r2SCAN run on Ni7Ge4 [P-6m2, no. 187] finished: 3d-projected local density of states at the Fermi level per eV per nickel atom = 0.72, 4s-projected local density of states at the Fermi level per eV per germanium atom = 0.045, 4p-projected local density of states at the Fermi level per eV per germanium atom = 0.36
r2SCAN run on W2Mo [C2/m, no. 12] finished: 5d-projected local density of states at the Fermi level per eV per tungsten atom = 0.33, 4d-projected local density of states at the Fermi level per eV per molybdenum atom = 0.40
r2SCAN run on Hf3ZrBN3 [Pm-3m, no. 221] finished: 5d-projected local density of states at the Fermi level per eV per hafnium atom = 0.29, 4d-projected local density of states at the Fermi level per eV per zirconium atom = 0.57, 2p-projected local density of states at the Fermi level per eV per boron atom = 0.28, 2p-projected local density of states at the Fermi level per eV per nitrogen atom = 0.096
r2SCAN+rVV10 run on Sr2PdAs2 [C2/m, no. 12] finished: 4d-projected local density of states at the Fermi level per eV per strontium atom = 0.23, 4d-projected local density of states at the Fermi level per eV per palladium atom = 0.45, 4s-projected local density of states at the Fermi level per eV per arsenic atom = 0.011, 4p-projected local density of states at the Fermi level per eV per arsenic atom = 0.57
r2SCAN run on SnNb3S6 [P63/mcm] finished: 5s-projected local density of states at the Fermi level per eV per tin atom = 0.017, 5p-projected local density of states at the Fermi level per eV per tin atom = 0.083, 4d-projected local density of states at the Fermi level per eV per niobium atom = 0.74, 3p-projected local density of states at the Fermi level per eV per sulfur atom = 0.076
r2SCAN run on Ti3MoC4 [I4/mmm] finished: 3d-projected local density of states at the Fermi level per eV per titanium atom = 0.29, 4d-projected local density of states at the Fermi level per eV per molybdenum atom = 0.65, 2p-projected local density of states at the Fermi level per eV per carbon atom = 0.16
r2SCAN run on ScPt9Sb2 [P4/mmm, no. 123] finished: 3d-projected local density of states at the Fermi level per eV per scandium atom = 0.16, 5d-projected local density of states at the Fermi level per eV per platinum atom = 0.37, 5s-projected local density of states at the Fermi level per eV per antimony atom = 0.067, 5p-projected local density of states at the Fermi level per eV per antimony atom = 0.53
r2SCAN run on SrAuAl6 [P4/mmm, no. 123] finished: 4d-projected local density of states at the Fermi level per eV per strontium atom = 0.17, 5d-projected local density of states at the Fermi level per eV per gold atom = 0.024, 3p-projected local density of states at the Fermi level per eV per aluminum atom = 0.19
r2SCAN run on Ti2RhPtAl2 [P-6m2, no. 187] finished: 3d-projected local density of states at the Fermi level per eV per titanium atom = 0.92, 4d-projected local density of states at the Fermi level per eV per rhodium atom = 0.38, 5d-projected local density of states at the Fermi level per eV per platinum atom = 0.23, 3p-projected local density of states at the Fermi level per eV per aluminum atom = 0.34
r2SCAN run on ScNiRuZn [F-43m] finished: 3d-projected local density of states at the Fermi level per eV per scandium atom = 0.45, 3d-projected local density of states at the Fermi level per eV per nickel atom = 0.51, 4d-projected local density of states at the Fermi level per eV per ruthenium atom = 0.96, 3d-projected local density of states at the Fermi level per eV per zinc atom = 0.018
r2SCAN run on ScZrCSe [P6_3mc, no. 186] finished: 3d-projected local density of states at the Fermi level per eV per scandium atom = 0.69, 4d-projected local density of states at the Fermi level per eV per zirconium atom = 0.85, 2p-projected local density of states at the Fermi level per eV per carbon atom = 0.10, 4p-projected local density of states at the Fermi level per eV per selenium atom = 0.085
r2SCAN run on Sc2AgIn [Fm-3m] finished: 3d-projected local density of states at the Fermi level per eV per scandium atom = 1.00, 4d-projected local density of states at the Fermi level per eV per silver atom = 0.064, 5s-projected local density of states at the Fermi level per eV per indium atom = 0.006, 5p-projected local density of states at the Fermi level per eV per indium atom = 0.088